First-principles data

- SiBr* + H* → HBr* + Si* on the silicon-terminated (112) surface of tetragonal MoSi2: harmonic transition-state theory on r²SCAN+rVV10//rev-vdW-DF2 (remark: the same calculation in rev-vdW-DF2 missed its lab check on barriers; the surface itself rearranges) log10 of the forward rate constant in s⁻¹ (200 °C, per site at unit coverages) -2.9, log10 of the forward rate constant in s⁻¹ (300 °C, per site at unit coverages) -0.1, log10 of the forward rate constant in s⁻¹ (400 °C, per site at unit coverages) 1.9
- the reaction CH3NH2* → CH2NH2* + H* on N/Ti-terminated TiN(100): harmonic transition-state theory on RPBE//rev-vdW-DF2 log10 of the forward rate constant in s⁻¹ (200 °C) -5.4, log10 of the forward rate constant in s⁻¹ (300 °C) -2.4, log10 of the forward rate constant in s⁻¹ (400 °C) -0.2, log10 of the backward rate constant in s⁻¹ (300 °C, per site at unit coverages) 6.5, log10 of the reaction probability per collision from the gas (300 °C) -16.5
- reaction chain-C6* → CCCC* + C2* on Al-terminated θ-CuAl2(001), chain-C6: a chain of bare carbon atoms: harmonic transition-state theory on optB88-vdW//rev-vdW-DF2 (remark: the same calculation in rev-vdW-DF2 missed its lab check on barriers; the surface itself rearranges) log10 of the forward rate constant in s⁻¹ (200 °C) -2.1, log10 of the forward rate constant in s⁻¹ (300 °C) 0.5, log10 of the forward rate constant in s⁻¹ (400 °C) 2.3, log10 of the backward rate constant in s⁻¹ (300 °C, per site at unit coverages) 2.7
- the reaction CH3CHC(O)CHCCHC* → CH2CHC(O)CHCCHC* + H* on Ru(0001): harmonic transition-state theory on optB88-vdW//rev-vdW-DF2 (remark: the same calculation in rev-vdW-DF2 missed its lab check on barriers) log10 of the forward rate constant in s⁻¹ (200 °C) 9.5, log10 of the forward rate constant in s⁻¹ (300 °C) 10.1, log10 of the forward rate constant in s⁻¹ (400 °C) 10.5, log10 of the backward rate constant in s⁻¹ (300 °C, per site at unit coverages) 5.9
- SiCH3* + H* → CH4* + Si* step on the Ni/Si-terminated (111) facet of NiSi: harmonic transition-state theory on RPBE//rev-vdW-DF2 log10 of the forward rate constant in s⁻¹ (200 °C, per site at unit coverages) -11.0, log10 of the forward rate constant in s⁻¹ (300 °C, per site at unit coverages) -6.9, log10 of the forward rate constant in s⁻¹ (400 °C, per site at unit coverages) -4.0, log10 of the backward rate constant in s⁻¹ (300 °C, per site at unit coverages) -4.5
- decomposition of adsorbed SiH2CH2CHCH2 to adsorbed CH2CHCH2 and adsorbed SiH2 on Co/Si-terminated CoSi(100): harmonic transition-state theory on optB88-vdW//rev-vdW-DF2 (remark: the same calculation in rev-vdW-DF2 missed its lab check on barriers) log10 of the forward rate constant in s⁻¹ (200 °C) 2.0, log10 of the forward rate constant in s⁻¹ (300 °C) 3.8, log10 of the forward rate constant in s⁻¹ (400 °C) 5.1, log10 of the backward rate constant in s⁻¹ (300 °C, per site at unit coverages) 6.3
- *TaF5 + *SiH3 → *TaF4 + *SiH3F on Si-terminated TaSi2(10-12): harmonic transition-state theory on rev-vdW-DF2 (remark: this method missed its lab check on barriers; the saddle is only one stage's, and another may be higher; DFT didn't follow the whole path) log10 of the forward rate constant in s⁻¹ (200 °C, per site at unit coverages) 5.1, log10 of the forward rate constant in s⁻¹ (300 °C, per site at unit coverages) 6.2, log10 of the forward rate constant in s⁻¹ (400 °C, per site at unit coverages) 7.0, log10 of the backward rate constant in s⁻¹ (300 °C, per site at unit coverages) 3.9
- reaction Ir(acac)(CO)2* → Ir(acac)(CO)* + CO* on Ir(111) precovered with 7.4 Si per nm², 1.61 nm² cell, acac: acetylacetonate: harmonic transition-state theory on RPBE//rev-vdW-DF2 (remark: only an estimate, as no saddle converged; may be too fast, as any rise to the separated fragments isn't counted) log10 of the forward rate constant in s⁻¹ (200 °C) 7.9, log10 of the forward rate constant in s⁻¹ (300 °C) 8.9, log10 of the forward rate constant in s⁻¹ (400 °C) 9.7, log10 of the reaction probability per collision from the gas (300 °C) -6.2
- surface reaction Al(CH3)3Cl_ads → Al(CH3)3_ads + Cl_ads on Al3Sc(111), Al/Sc termination: harmonic transition-state theory on rev-vdW-DF2 (remark: this method missed its lab check on barriers; an adsorbate has partly split; the path may rise further; only an estimate, as no saddle converged) log10 of the forward rate constant in s⁻¹ (200 °C) 10.8, log10 of the forward rate constant in s⁻¹ (300 °C) 11.0, log10 of the forward rate constant in s⁻¹ (400 °C) 11.1
- reaction SiHN(CH3)2* → N(CH3)2* + SiH* on Si/Ti-terminated C54-TiSi2(131) (axes a < b < c): harmonic transition-state theory on RPBE//rev-vdW-DF2 log10 of the forward rate constant in s⁻¹ (200 °C) 11.1, log10 of the forward rate constant in s⁻¹ (300 °C) 11.5, log10 of the forward rate constant in s⁻¹ (400 °C) 11.8, log10 of the backward rate constant in s⁻¹ (300 °C, per site at unit coverages) 9.4
- reaction Rh(acac)(cod)* → Rh(cyclo[CH2CH2CHCHCH2CHCHCH])(acac)* + H* on Rh(111) precovered with 2.5 CH3 per nm², 1.57 nm² cell, acac: acetylacetonate, cod: 1,5-cyclooctadiene: harmonic transition-state theory on r²SCAN+rVV10//rev-vdW-DF2 (remark: the same calculation in rev-vdW-DF2 missed its lab check on clean surfaces' barriers; the layer rearranges into a higher form than its reference, and a lower one may exist; the search may have missed a lower arrangement of the layer; the slab's lower magnetic state isn't used; may be too fast, as any rise to the separated fragments isn't counted) log10 of the forward rate constant in s⁻¹ (200 °C) 5.6, log10 of the forward rate constant in s⁻¹ (300 °C) 6.8, log10 of the forward rate constant in s⁻¹ (400 °C) 7.7
- the reaction Ta((CH3)3CNH)(NH2)* → Ta(NH2)* + (CH3)3CNH* on N-terminated ε-TaN(10-11): harmonic transition-state theory on rev-vdW-DF2 (remark: this method missed its lab check on barriers) log10 of the forward rate constant in s⁻¹ (200 °C) 5.4, log10 of the forward rate constant in s⁻¹ (300 °C) 6.8, log10 of the forward rate constant in s⁻¹ (400 °C) 7.8, log10 of the backward rate constant in s⁻¹ (300 °C, per site at unit coverages) 6.9
- decomposition of adsorbed Al(CH3)ClF to adsorbed AlClF and adsorbed CH3 on Al/Ir-terminated IrAl(110): harmonic transition-state theory on rev-vdW-DF2 (remark: this method missed its lab check on barriers; an earlier saddle may be higher) log10 of the forward rate constant in s⁻¹ (200 °C) 9.1, log10 of the forward rate constant in s⁻¹ (300 °C) 9.8, log10 of the forward rate constant in s⁻¹ (400 °C) 10.2, log10 of the backward rate constant in s⁻¹ (300 °C, per site at unit coverages) 8.1, log10 of the reaction probability per collision from the gas (300 °C) 0.0
- CH3CH* + O* → CH3C* + OH* step on the (111) surface of Ni: harmonic transition-state theory on rev-vdW-DF2 (remark: this method missed its lab check on barriers) log10 of the forward rate constant in s⁻¹ (200 °C, per site at unit coverages) 2.7, log10 of the forward rate constant in s⁻¹ (300 °C, per site at unit coverages) 4.6, log10 of the forward rate constant in s⁻¹ (400 °C, per site at unit coverages) 5.9, log10 of the backward rate constant in s⁻¹ (300 °C, per site at unit coverages) 0.7
- the reaction Al(CH2CHCH2)* → Al* + CH2CHCH2* on Al/Co-terminated CoAl(110): harmonic transition-state theory on optB88-vdW//rev-vdW-DF2 (remark: the same calculation in rev-vdW-DF2 missed its lab check on barriers) log10 of the forward rate constant in s⁻¹ (200 °C) 5.5, log10 of the forward rate constant in s⁻¹ (300 °C) 6.9, log10 of the forward rate constant in s⁻¹ (400 °C) 8.0, log10 of the backward rate constant in s⁻¹ (300 °C, per site at unit coverages) 7.7
- dissociation of Cu(acac)2* into Cu(acac)* and acac* on the Cu(111) surface, acac: acetylacetonate: harmonic transition-state theory on rev-vdW-DF2 (remark: this method missed its lab check on barriers) log10 of the forward rate constant in s⁻¹ (200 °C) 11.4, log10 of the forward rate constant in s⁻¹ (300 °C) 11.6, log10 of the forward rate constant in s⁻¹ (400 °C) 11.7, log10 of the backward rate constant in s⁻¹ (300 °C, per site at unit coverages) 11.0, log10 of the reaction probability per collision from the gas (300 °C) 0.0
- *NbI5 + *SiH3 → *NbI4 + *SiH3I on Si-terminated NbSi2(10-12): harmonic transition-state theory on rev-vdW-DF2 (remark: this method missed its lab check on barriers; only an estimate, as no saddle converged) log10 of the forward rate constant in s⁻¹ (200 °C, per site at unit coverages) 4.0, log10 of the forward rate constant in s⁻¹ (300 °C, per site at unit coverages) 5.5, log10 of the forward rate constant in s⁻¹ (400 °C, per site at unit coverages) 6.6
- the reaction Al(CH3CH(CH3)O)(C2H5)* → Al(CH3CH(CH3)O)* + C2H5* on Al-terminated Al3Ti(110): harmonic transition-state theory on RPBE//rev-vdW-DF2 log10 of the forward rate constant in s⁻¹ (200 °C) 5.2, log10 of the forward rate constant in s⁻¹ (300 °C) 6.6, log10 of the forward rate constant in s⁻¹ (400 °C) 7.6, log10 of the backward rate constant in s⁻¹ (300 °C, per site at unit coverages) 11.4
- CCCC* → CCC* + C* on Ru/Si-terminated RuSi(110) (CsCl structure): harmonic transition-state theory on optB88-vdW//rev-vdW-DF2 (remark: the same calculation in rev-vdW-DF2 missed its lab check on barriers; the surface itself rearranges) log10 of the forward rate constant in s⁻¹ (200 °C) -2.2, log10 of the forward rate constant in s⁻¹ (300 °C) 0.5, log10 of the forward rate constant in s⁻¹ (400 °C) 2.4, log10 of the backward rate constant in s⁻¹ (300 °C, per site at unit coverages) 2.7
- BI3* dissociation to BI2* + I* on B/Mo(110) with 23.2 B atoms/nm², 1.12 nm² surface supercell: harmonic transition-state theory on optB88-vdW//rev-vdW-DF2 (remark: the same calculation in rev-vdW-DF2 missed its lab check on clean surfaces' barriers; an adsorbed state may be short-lived) log10 of the forward rate constant in s⁻¹ (200 °C) 11.8, log10 of the forward rate constant in s⁻¹ (300 °C) 11.9, log10 of the forward rate constant in s⁻¹ (400 °C) 11.9
- *SiI2OH → *SiIOH + *I on Mo3Si(110) (Si-terminated): harmonic transition-state theory on rev-vdW-DF2 (remark: this method missed its lab check on barriers) log10 of the forward rate constant in s⁻¹ (200 °C) 10.6, log10 of the forward rate constant in s⁻¹ (300 °C) 10.9, log10 of the forward rate constant in s⁻¹ (400 °C) 11.1, log10 of the backward rate constant in s⁻¹ (300 °C, per site at unit coverages) 11.7
- the reaction N(CH3)2* → CH3NCH2* + H* on Si-terminated CoSi2(111): harmonic transition-state theory on optB88-vdW//rev-vdW-DF2 (remark: the same calculation in rev-vdW-DF2 missed its lab check on barriers) log10 of the forward rate constant in s⁻¹ (200 °C) 2.7, log10 of the forward rate constant in s⁻¹ (300 °C) 4.6, log10 of the forward rate constant in s⁻¹ (400 °C) 6.0, log10 of the backward rate constant in s⁻¹ (300 °C, per site at unit coverages) 6.6
- the reaction WCp2* + H* → W(Cp)* + CpH* on W(110): harmonic transition-state theory on rev-vdW-DF2 (remark: this method missed its lab check on barriers; the saddle is only one stage's, and another may be higher; DFT didn't follow the whole path) log10 of the forward rate constant in s⁻¹ (200 °C, per site at unit coverages) -9.7, log10 of the forward rate constant in s⁻¹ (300 °C, per site at unit coverages) -5.8, log10 of the forward rate constant in s⁻¹ (400 °C, per site at unit coverages) -3.0, log10 of the backward rate constant in s⁻¹ (300 °C, per site at unit coverages) 1.7
- CH3CHCH2(ads) → CH3CHCH(ads) + H(ads) on Si-terminated IrSi(011) (axes b < a < c): harmonic transition-state theory on rev-vdW-DF2 (remark: this method missed its lab check on barriers) log10 of the forward rate constant in s⁻¹ (200 °C) 6.2, log10 of the forward rate constant in s⁻¹ (300 °C) 7.4, log10 of the forward rate constant in s⁻¹ (400 °C) 8.3, log10 of the backward rate constant in s⁻¹ (300 °C, per site at unit coverages) 8.2, log10 of the reaction probability per collision from the gas (300 °C) -0.9